Simulation summary

Q: What does optB88-vdW give for SrCd$_{2}$Ge$_{2}$ [I4/mmm]?
A: The E$_{f}$ is -0.3 eV per atom.

Task: estimate the PBE+D3(BJ) result for In$_{2}$SeS [P-6m2] (1.5 GPa).
Answer: calculated energy gap 0.4 eV